DFT results

a collision-limit estimate on CCSD(T)//PBE0-D3(BJ) run on gas-phase reaction Hf(CH2SiMe3)(NMe2)3 → Hf(NMe2)3 + CH2SiMe3 (remark: not checked against measurements) finished: upper-bound log10 k(p→∞) at 200 °C, with k in s⁻¹ = -17.6, upper-bound log10 k(p→∞) at 300 °C, with k in s⁻¹ = -10.9, upper-bound log10 k(p→∞) at 400 °C, with k in s⁻¹ = -6.2
DFT-r2SCAN run on monoclinic HfO2 in P21/c, Te on O's site, on the O site with 3 Hf neighbours at a mean 2.08 Å, net spin 0 μB at charge 0 and 1 μB at charge -1 (remark: the host also self-traps holes; such values missed their lab check) finished: emission FWHM at 0 K for hole capture in charge state -1 = 0.48 eV
r2SCAN on HSE06 geometries run on beta-silicon nitride, arsenic atom occupying a nitrogen lattice site (As_N), charge +1, spin 1/2, on the N site with 3 Si at a mean 1.73 Å, about C3h symmetry, nucleus: Si with 4 N at 1.73 to 1.77 Å, 3.38 Å from the atom with the most spin, mean of 6 alike (remark: this charge is never the stable one) finished: spin density integrated over the atom's Voronoi cell = 0.001 electrons
LAK ΔSCF on r2SCAN geometries run on monoclinic HfO2(010) between Pt(111) electrodes, Hf atom (bonded to 7 O at 2.05 to 2.22 Å; 5.3 Å into the monoclinic HfO2(010) from the electrode's outer plane) in a stack (remark: atoms' shifts narrowly missed their lab check; one small model of the interface; the shift's zero is unsure by a few tenths of an eV; the frozen core made Hf's shifts 21% too large in test molecules) finished: Hf 4f core-level shift with respect to the mean binding energy 3–5.5 Å from the metal in m-HfO2(010) = -0.17 eV
PBEsol on r2SCAN+rVV10 geometries run on lanthanum replacing hafnium paired with a vacancy of oxygen at the 180-degree domain wall on (010) in polar orthorhombic (Pca21) Hf0.5Zr0.5O2, opposite sign of tetragonal distortion in the two domains, no polar-layer offset, local Pbca structure, cations layered along [001], defect of charge +1 at fractional coordinates (0, 0, 0) and (0.25, -0.25, 0.25) of the paraelectric parent, 3-coordinated oxygen site, wall area 53 Å² per defect, oxygen crosses the cation plane as the wall moves (remark: not checked against measurements) finished: pristine-wall migration barrier for the same area of wall = 0.729 eV
r2SCAN + harmonic transition-state theory run on cubic purple plague in Fm-3m, cubic, H_i diffusion, without tunneling correction (remark: not checked against measurements; rough, as the barrier is comparable to kT) finished: DD/DH at 100 °C = 0.62, DD/DH at 400 °C = 0.69, DD/DH at 800 °C = 0.70
HISS run on m-zirconia, ruthenium atom occupying a zirconium lattice site (Ru_Zr), overall spin moment 0 μB when the defect charge is -2, 1 μB when it is -3 (remark: a lower electronic state was found; one charge is never the lowest (negative U); from an extrapolated curve; such values missed their lab check) finished: reorganization energy in charge state -3, from the optimized geometry of charge state -2 = 2.22 eV
PBEsol + non-self-consistent spin-orbit coupling on rescaled r2SCAN geometries run on cubic tungsten in Im-3m, cubic, freestanding (100) thin film (t = 0.63 nm), 4 monolayers, 300 K, transport along [001] (remark: not checked against measurements; functionals differ widely on its moments) finished: width-normalized ballistic conductance = 7.76 G₀/nm, specific ballistic conductance Gb/A = 0.952 ×10¹⁵ S/m², ballistic G/A as a fraction of the bulk value = 1.07, conductivity relative to bulk at the same constant relaxation time = 0.437